Q: What does r²SCAN+rVV10 give for a suspended 5-cation-layer-thick membrane cut parallel to the (011) plane of polar orthorhombic HfO2 (Pmn2_1) (Miller indices on a 3.4 × 5.1 × 3.8 Å lattice, 1 HF per 43 Å² cell on each face, face names set by the polarization of the unrelaxed cut) (remark: not checked against measurements; the film left that phase as it relaxed, and what it became depends on the search; sensitive to the arrangement of H)?
A: The vacuum level step across the film (positive-polarization side minus negative-polarization side) is -0.13 eV.

Task: estimate the r²SCAN result for an O atom (bonded to 3 In and 1 Zn; 3.49 Å from the defect) at an O vacancy (charge +2; the missing O was bonded to 2 In and 1 Zn; nearest metals In at 2.3 Å, Zn at 2.4 Å, In at 2.6 Å, Zn at 2.9 Å and In at 3.1 Å) in non-crystalline In–Ga–Zn oxide with [In]:[Ga]:[Zn] = 4:1:1 (remark: not checked against measurements; a learned potential made the glass; without the cell's charged background, about 0.2 eV higher per unit of positive charge; with the core hole its sign may differ).
Answer: initial-state O 1s core-level shift (CLS) from the mean O binding energy in the defect-free film 0.21 eV and defect-induced initial-state shift in the O 1s binding energy of the same atom 0.05 eV

Q: What does ωB97M-V//ωB97X-D3(BJ) give for the gas-phase dissociation LaCl3(py)⁻ → LaCl2(py)⁻ + Cl (py: pyridine) (remark: not checked against measurements)?
A: The reaction energy for dissociation at 0 K is 4.60 eV.

Task: estimate the optB88-vdW//rev-vdW-DF2 result for the CH2NCH2 adsorbate on Pt(111) (remark: the same calculation in rev-vdW-DF2 missed its lab check).
Answer: formation energy taking CH4(g), NH3(g) and H2(g) as reference states 1.97 eV

Q: What does r²SCAN+rVV10//rev-vdW-DF2 give for the reaction Ru(dmbd)(CO)3* → Ru(dmbd)(CO)2* + CO* on Al-terminated RuAl(100) precovered with 1.9 CH3CH(CH2)CH3 per nm² (1.61 nm² cell, dmbd: 2,3-dimethylbutadiene) (remark: the same calculation in rev-vdW-DF2 missed its lab check on clean surfaces' barriers; the saddle has no imaginary mode on a rigid slab)?
A: The transition-state energy relative to the adsorbed reactant is 0.62 eV and the transition-state energy relative to that on the clean surface, both referenced to the gas phase is -0.31 eV.

Q: What does DD-PBE0 give for a substitutional H on an O site in amorphous tin zinc oxide (Sn/Zn = 1/2) (mean across sites) (remark: a learned potential made the glass; not checked against measurements; leaves out levels buried in the valence band, so may be too shallow; some of its traps are shallow in r2SCAN, and may ionise in a larger cell)?
A: The filled Kohn-Sham defect level relative to the conduction band minimum, charge -1 is -1.84 eV.

Task: estimate the HSE result for a vacancy of Mo beside O on Se's site in free-standing monolayer 2H-MoSe2 (remark: such values missed their lab check).
Answer: (0/−1) level relative to the valence band maximum 0.99 eV, (0/−1) level's depth below the conduction band minimum 0.99 eV and vacuum-referenced (0/-1) charge transition level -4.73 eV

Q: What does transition-state theory with Eckart tunneling on PBE0-D3(BJ)//ωB97X-D3(BJ) give for the gas-phase protolysis Ru(NH2)Cl3 + NH3 → Ru(NH2)2Cl2 + HCl (remark: the same calculation in ωB97M-V missed its lab check on rates; the pair may be trapped as a complex)?
A: The decadic logarithm of the reaction rate constant in cm³ per molecule per second at 100 °C in the high-pressure limit is -14.6, the decadic logarithm of the reaction rate constant in cm³ per molecule per second at 200 °C in the high-pressure limit is -14.4, the decadic logarithm of the reaction rate constant in cm³ per molecule per second at 300 °C in the high-pressure limit is -14.3 and the decadic logarithm of the reaction rate constant in cm³ per molecule per second at 400 °C in the high-pressure limit is -14.1.

Task: estimate the rev-vdW-DF2 result for the reaction TiCpCl3* + SiH3* → TiCpCl2* + SiH3Cl* on Si/Ti-terminated Ti5Si3(0001) (remark: the program warned about an electronic state).
Answer: stretched Ti-Cl bond length in the TS geometry (bond breaking) 2.58 Å, length of the forming Cl-Si bond in the transition state 2.54 Å, TS imaginary mode frequency with a frozen slab (absolute value) 128 cm^-1, q_Bader(ads) at the TS -0.87 e and ZPE correction to the forward barrier -0.02 eV

Q: What does DD-r²SCAN give for tellurium replacing oxygen (TeO) in cubic indium oxide (N↑ − N↓ equivalent to 1 μB at q = +1 and 0 μB at q = 0) (remark: one charge is never the lowest (negative U); such barriers missed their lab check, and real ones can be far lower)?
A: The ΔEb for electron capture, q = +1 (classical, from potential energy curves along the configuration coordinate) is 0.00 eV and the Marcus activation energy for electron capture by the defect in charge state +1 is 0.00 eV.

Q: What does binary-encounter-Bethe (BEB) theory on Hartree-Fock orbitals with an ωB97M-V threshold give for gaseous SbMe2(NCO) (name: (isocyanato)dimethylantimony) (remark: this method missed its lab check)?
A: The peak total electron-impact ionisation cross-section is 13.8 Å².

Task: estimate the ωB97M-V/C-PCM//B3LYP-D4 result for Al-Sb bond oxidation in an aqueous medium with Br2 as the oxidizing agent (AlSb represented by an AlCl2(H2O)-SbH2 cluster) (one-step oxidation, [etchant] = 1 M, 3 extra explicit H2O) (remark: this method missed its lab check; no saddle was found, so a constrained structure stands in for it; includes the metal's uptake of water; the metal may hold too few waters).
Answer: Gibbs energy of the transition state relative to the separated reactants (Sb-Br forms, Al-Sb breaks and Br-Br breaks, 25 °C) -5.0 kJ/mol

Task: estimate the LAK with a full core hole on r²SCAN geometries result for an O atom (neighbours Ga at 1.81 Å (which has 4 O), In at 2.07 Å (5 O), In at 2.13 Å (6 O); 3.73 Å from the defect) at an O vacancy (charge 0; the missing O was bonded to 2 In, 1 Ga and 1 Zn; nearest metals Ga at 1.5 Å, In at 2.1 Å, In at 2.6 Å, Zn at 2.9 Å and Zn at 3.0 Å) in amorphous In-Ga-Zn oxide (In:Ga:Zn = 3:2:1) (1 eV broadening, energy scale calibrated to ZnO's measured peak) (remark: such values missed their lab check; a learned potential made the glass).
Answer: E_onset (O K-edge, σ = 0.25 Mb) 531.58 eV, spectral centroid Ec of the oxygen K-edge absorption in the range 528 to 548 eV 538.84 eV, energy of the 1st of 2 peaks in the oxygen K-edge X-ray absorption spectrum 535.2 eV and position of the 2nd of 2 oxygen K-edge absorption peaks 540.5 eV

Q: What does HSE06+D3(BJ)//r²SCAN+rVV10 give for the Ti_4 cluster supported on bare rutile TiO2(110) (lowest-energy isomer identified, without surface reaction) (remark: the same calculation in r2SCAN+rVV10 missed its lab check; the intact adatom is only metastable; a larger cell may hold a lower, longer shape; rests on an intact structure that is metastable against reacting with the surface; the program warned about an electronic state; its magnetic state differs between methods; depends on the slab's thickness)?
A: The Eb/n relative to isolated adatoms (positive = attractive) is -0.10 eV.

Task: estimate the HSE result for the aluminum interstitial (Al(i)) in zircon (ZrSiO4) (at the lowest point of the migration energy curve) (remark: not checked against measurements).
Answer: lowest principal value of the defect elastic dipole, q = +3, Fermi energy at the valence-band maximum (expansion positive) 6.7 eV, intermediate principal value of the elastic dipole tensor (positive = expansive) for charge state +3, Fermi level at the VBM 11.3 eV and highest principal component of the elastic dipole tensor, P_max (charge state +3, Fermi level at the valence band maximum, positive for expansion of the host) 18.8 eV

Task: estimate the HSE result for Cu on Ge's site in rutile GeO2 [P42/mnm] (charge +1, spin 2, about C2v symmetry, nucleus: O with 3 Ge at 1.89 to 1.90 Å, 3.43 Å from the atom with the most spin, mean of 4 alike).
Answer: isotropic ¹⁷O hyperfine constant A_iso -0.71 MHz, anisotropic ¹⁷O hyperfine coupling constant b (A∥ = a + 2b) -1.41 MHz, ¹⁷O quadrupolar coupling constant CQ 7.80 MHz, ηQ 0.18, spin-up minus spin-down electron count in the atom's Voronoi cell 0.028 electrons and local s-channel spin population (PAW-sphere projection) 0.001 electrons

Q: What does ωB97M-V/SMD//B3LYP-D4 give for the rupture of the W–N bond of WO2(OH)-NHWO2OH (a molecular model of the oxidised surface of tungsten nitride) by the HF2⁻ anion in water (3 extra explicit H2O, [etchant] = 1 M, incoming ligand coordinates to the metal first) (remark: this method missed its lab check; the metal has fewer neighbors than in many solids, so may react far more easily than its film; the metal may hold too few waters; ωB97M-V's barriers on metals are below measured ones; forms with a further bridge, which can be much lower, were left out)?
A: The gas-phase electronic term ΔE‡_gas of the Gibbs energy of activation at 25 °C is 37.7 kJ/mol, the solvation contribution to the Gibbs free energy of activation (implicit solvent, 25 °C) is 10.4 kJ/mol, the ΔZPVE term in ΔG‡ (25 °C) is -13.9 kJ/mol, the thermal contribution to the activation enthalpy (excluding zero-point energy) at 25 °C is 0.6 kJ/mol and the ΔG‡ − ΔH‡ at 25 °C (entropic term, −TΔS‡) is -2.5 kJ/mol.

Task: estimate the r²SCAN result for Rh_i in amorphous La2O3 (q = 0, ensemble mean over amorphous models, lowest-energy site in each) (remark: this method missed its lab check; a learned potential made the glass; an electronic state is unsure).
Answer: NN distance around Rh 2.06 Å

Q: What does rev-vdW-DF2 give for CH3CC* → CH2CC* + H* on Al/Cu-terminated η2-CuAl(001) (axes b < c < a)?
A: The stretched C-H bond length in the TS geometry (bond breaking) is 1.68 Å, the TS imaginary mode frequency with a frozen slab (absolute value) is 1022 cm^-1, the q_Bader(ads) at the TS is -2.45 e and the ZPE correction to the forward barrier is -0.15 eV.

Q: What does DD-r²SCAN give for a gallium vacancy defect neighboring calcium replacing gallium (VGa–CaGa) in β-gallium oxide (at Ga sites with 4 O neighbors (average 1.84 Å) and 6 O neighbors (average 2.00 Å), spin moment 2 μB in the 0 charge state and 1 μB in the -1 charge state) (remark: the same atoms are lower as another defect; such values missed their lab check)?
A: The PL band width W(0 K) for electron capture by the 0 state is 0.59 eV.

Q: What does PW6B95-D3(BJ)//ωB97X-D3(BJ) give for the precursor complex in the gas-phase ligand metathesis of PtCl2(CO)2 with In(CH3)3 giving Pt(CH3)Cl(CO)2 and In(CH3)2Cl (in the singlet electronic state) (remark: not checked against measurements)?
A: The enthalpy relative to the separated reactants at 298 K is -33.4 kJ/mol.

Task: estimate the r²SCAN+rVV10 result for the etch step (*N)2(*NH)SiCl + HF(g) + HF(g) → (*N)(*NH)SiClF + *NH + HF(g) (HF breaking the Si-N back bond (to *N), with a second HF as the proton's relay) on β-Si3N4(0001) with a mixed termination of 6.0 NH and 6.0 Cl per nm² (supercell cross-section 1.50 nm²).
Answer: change in outward dipole moment per cell after the reaction step and removal of any gaseous product, relative to the surface before the step -0.08 e Å

Q: What does rev-vdW-DF2 give for the reaction Ti(N(CH3)2)Cl2* → TiCl2* + N(CH3)2* on Si-terminated C49-TiSi2(021) (axes a < c < b) (remark: this method puts whole depositions too far uphill)?
A: The ΔE_rxn (species adsorbed separately) is -0.50 eV.

Q: What does RPBE//rev-vdW-DF2 give for the reaction cyclo[CCCHCHCH]* → CCHCHCHC* on Mo(110) precovered with 10.7 O per nm² (cell cross-section 1.12 nm^2) (remark: the layer rearranges into a higher form than its reference, and a lower one may exist; the layer has a lower arrangement that the search missed)?
A: The reverse activation barrier from the adsorbed product is 0.63 eV.

Task: estimate the binary-encounter-Bethe (BEB) theory on G0W0 levels//ωB97X-D3(BJ) result for gaseous BFI (name: fluoroiodoboron) (remark: not checked against measurements).
Answer: electron-impact total ionization cross section (TICS) at 10 eV 0.0944 Å², electron-impact total ionization cross section (TICS) at 12 eV 0.709 Å², electron-impact total ionization cross section (TICS) at 15 eV 1.95 Å², electron-impact total ionization cross section (TICS) at 20 eV 3.77 Å², electron-impact total ionization cross section (TICS) at 30 eV 6.21 Å² and electron-impact total ionization cross section (TICS) at 50 eV 7.87 Å²

Q: What does r²SCAN ΔSCF on r²SCAN+rVV10 geometries give for a Hf atom (in a molecule with no bond to the surface; bonded to 2 Cl and 10 C) of intact adsorbed HfCp2Cl2 on α-cristobalite SiO2(101) slab with single (Q3) silanols at a coverage of 4.9 nm⁻² (at a coverage of 0.61/nm²) (remark: not checked against measurements; less sure for a transition metal in a compound)?
A: The core-level Hf 4f7/2 binding-energy shift (relative to Hf bonded to 2 Cl and 10 C in gaseous HfCp2Cl2) is 0.07 eV, the initial-state part of the Hf 4f7/2 shift (relative to Hf bonded to 2 Cl and 10 C in gaseous HfCp2Cl2) is 0.64 eV and the final-state (screening) part of the Hf 4f7/2 shift (relative to Hf bonded to 2 Cl and 10 C in gaseous HfCp2Cl2) is -0.57 eV.

Task: estimate the HSE06 on r²SCAN geometries result for an O atom (bonded to 1 Ga and 2 Zn; 2.82 Å from the defect) at an O vacancy with one H 2.8 Å away (charge -1; as H on metal; the missing O was bonded to 2 In, 1 Ga and 1 Zn; the metals nearest to the vacant site are In at 1.5 Å, In at 2.1 Å, Zn at 2.2 Å, Ga at 2.2 Å and Ga at 3.4 Å) in non-crystalline In–Ga–Zn oxide with [In]:[Ga]:[Zn] = 3:1:2 (remark: such values missed their lab check; a learned potential made the glass; metals trap two of the electrons, and in HSE06 such forms are almost never as stable as charge +1).
Answer: nuclear quadrupole coupling constant C_Q of ¹⁷O 5.12 MHz

Q: What does HISS give for N on O's site near the interface of amorphous Al2O3 on amorphous InGaZn4O7 (0.0 Å into the amorphous Al2O3 from interface 1, at a site bonded to 2 Al + 2 Zn) (remark: one site in one model; a metastable level in HSE06; the same calculation in HSE06 missed its lab check)?
A: The defect level (0/-1) above EV of a-InGaZn4O7 is 2.03 eV.

Q: What does RPBE on r²SCAN geometries give for phosphorus in place of an niobium atom in amorphous Ni60Nb40 (mean value over the sites sampled) (remark: not checked against measurements; a learned potential made the glass; only 2 sites gave a value; sites were chosen for an easy hop of the host's atom)?
A: The migration barrier into a neighboring Nb vacancy is 0.28 eV.

Task: estimate the r²SCAN+rVV10 result for o-HfO2 (Pca2_1) anion-codoped with N (1.56% of the anion sites) and H (1.56% of the anion sites) (supercell of Hf32O62NH, σij = 0 for all components).
Answer: mean Born dynamical charge of Hf 5.19 e, mean Born dynamical charge of O -2.61 e, mean Born dynamical charge of N -3.23 e and mean Born dynamical charge of H -0.96 e

Task: estimate the DD-PBE0 on HSE06 geometries result for Ru on Sn's site in rutile SnO2 [P42/mnm] (charge +1, spin 3/2, about D2h symmetry, nucleus: Sn with 6 O at 2.06 to 2.13 Å, 3.74 Å from the atom with the most spin, mean of 4 alike) (remark: the isotropic part lacks core polarization).
Answer: isotropic component of the tin-119 hyperfine tensor -9.40 MHz and anisotropic part (A∥ − a)/2 of the ¹¹⁹Sn hyperfine interaction -1.30 MHz

Task: estimate the rev-vdW-DF2 result for Rh(EtCp)(chd) adsorbed on Rh(111) precovered with 1.3 (EtCp) per nm² (1.57 nm² cell, chd: 1,3-cyclohexadiene).
Answer: shortest C–Rh bond length between adsorbate and surface 2.33 Å, d_max(C-C) within the adsorbate 1.54 Å and longest Rh–C bond in the adsorbed species 2.40 Å